Calculated properties

formula, symmetry, case, theory, result
Ta5Mo4Pt(110) surface, #123, t_film = 6.8 Å, DFT (r2SCAN), average nearest-neighbor distance 2.707 Å; film thickness measured between the outermost atomic centers 4.518 Å; shortest interatomic distance d_min 2.663 Å
VPt8, I4/mmm, "(110) surface, 11.7 Å film", DFT (r2SCAN), average nearest-neighbor distance 2.654 Å; film thickness measured between the outermost atomic centers 9.684 Å; shortest interatomic distance d_min 2.596 Å
Si3C2Ge(100) surface, #31, t_film = 7.8 Å, DFT (r2SCAN), average nearest-neighbor distance 1.946 Å; film thickness measured between the outermost atomic centers 8.126 Å; shortest interatomic distance d_min 1.783 Å
CsBr2(110) surface, #139, t_film = 3.4 Å, hybrid DFT (HSE06), average nearest-neighbor distance 2.959 Å; film thickness measured between the outermost atomic centers 0.000 Å; shortest interatomic distance d_min 2.399 Å
Mg3Rh2NiIn3(10-10) surface, #189, t_film = 19.6 Å, DFT (r2SCAN), average nearest-neighbor distance 2.693 Å; film thickness measured between the outermost atomic centers 18.18 Å; shortest interatomic distance d_min 2.623 Å
FrNa2Bi(100) surface, #59, t_film = 8.2 Å, DFT (r2SCAN), average nearest-neighbor distance 3.356 Å; film thickness measured between the outermost atomic centers 6.359 Å; shortest interatomic distance d_min 3.076 Å
SrIr4Ga2Ge4(001) surface, #121, t_film = 13.4 Å, DFT (r2SCAN), average nearest-neighbor distance 2.480 Å; film thickness measured between the outermost atomic centers 12.61 Å; shortest interatomic distance d_min 2.358 Å
Hf5C4N(110) surface, #87, t_film = 10.3 Å, DFT (r2SCAN), average nearest-neighbor distance 2.187 Å; film thickness measured between the outermost atomic centers 9.159 Å; shortest interatomic distance d_min 2.087 Å
Ca5Ag4Zn, -, "(101) film, ~7 Å thick ({510} of the parent cubic lattice), outermost Ag replaced by Cu", DFT (PBEsol), average nearest-neighbor distance 2.829 Å; geometric thickness (center to center of the outermost atoms) 5.906 Å; shortest interatomic distance between a substituted site and the remainder of the film 2.821 Å
Sr3Cu2Sn4, C2/m, "(110) surface, 8.5 Å film", DFT (r2SCAN), average nearest-neighbor distance 2.767 Å; film thickness measured between the outermost atomic centers 7.238 Å; shortest interatomic distance d_min 2.515 Å
chromium gallium carbide(11-20) surface, #166, t_film = 5.7 Å, DFT (PBEsol), average nearest-neighbor distance 2.074 Å; film thickness measured between the outermost atomic centers 4.310 Å; shortest interatomic distance d_min 1.880 Å
MnCr2O8, #147, "sheet, thickness of 2 layers", r2SCAN+rVV10, average nearest-neighbor distance 1.649 Å; geometric thickness (center to center of the outermost atoms) 13.00 Å; average spacing between adjacent layers 6.620 Å
CaZnSi(11-20) surface, #194, t_film = 10.4 Å, DFT (r2SCAN), average nearest-neighbor distance 2.595 Å; film thickness measured between the outermost atomic centers 8.634 Å; shortest interatomic distance d_min 2.318 Å
vanadium dioxide(R), -, "(100)-oriented surface, t_film = 4.5 Å", DFT (r2SCAN), average nearest-neighbor distance 1.796 Å; film thickness measured between the outermost atomic centers 4.140 Å; shortest interatomic distance d_min 1.792 Å
AgTl2VCl6, -, "(10-10) film, thickness t ≈ 12 Å (ordered-cell indices), Br substitution at the outermost Cl sites", DFT (PBEsol), average nearest-neighbor distance 2.560 Å; geometric thickness (center to center of the outermost atoms) 10.14 Å; shortest interatomic distance between a substituted site and the remainder of the film 2.533 Å
fluorite-type PtSn2(110) surface, -, t_film = 9.1 Å, DFT (r2SCAN), average nearest-neighbor distance 2.726 Å; film thickness measured between the outermost atomic centers 7.015 Å; shortest interatomic distance d_min 2.644 Å
Zr2O(010) surface, #58, t_film = 8.5 Å, DFT (r2SCAN), average nearest-neighbor distance 2.240 Å; film thickness measured between the outermost atomic centers 7.215 Å; shortest interatomic distance d_min 2.186 Å
FrKCl2(11-20) surface, #166, t_film = 7.0 Å, hybrid DFT (HSE06), average nearest-neighbor distance 3.219 Å; film thickness measured between the outermost atomic centers 5.054 Å; shortest interatomic distance d_min 3.115 Å
Hf2CSb(11-20) surface, #166, t_film = 5.1 Å, DFT (r2SCAN), average nearest-neighbor distance 2.431 Å; film thickness measured between the outermost atomic centers 4.334 Å; shortest interatomic distance d_min 2.201 Å
BeTlBr3(001) surface, #12, t_film = 16.3 Å, hybrid DFT (HSE06), average nearest-neighbor distance 2.381 Å; film thickness measured between the outermost atomic centers 14.31 Å; shortest interatomic distance d_min 2.129 Å
TiTaMo2(110) surface, #99, t_film = 6.7 Å, DFT (r2SCAN), average nearest-neighbor distance 2.677 Å; film thickness measured between the outermost atomic centers 4.399 Å; shortest interatomic distance d_min 2.632 Å
PdCu3(100) surface, #139, t_film = 5.5 Å, DFT (r2SCAN), average nearest-neighbor distance 2.542 Å; film thickness measured between the outermost atomic centers 3.784 Å; shortest interatomic distance d_min 2.525 Å
ZrCo2P2, -, "(100) film, thickness t ≈ 7 Å (ordered-cell indices), Ni substitution at the outermost Co sites", DFT (PBEsol), average nearest-neighbor distance 2.254 Å; geometric thickness (center to center of the outermost atoms) 5.804 Å; shortest interatomic distance between a substituted site and the remainder of the film 2.127 Å
Ba2VO4(001) surface, #139, t_film = 19.9 Å, DFT (r2SCAN), average nearest-neighbor distance 2.158 Å; film thickness measured between the outermost atomic centers 16.82 Å; shortest interatomic distance d_min 1.850 Å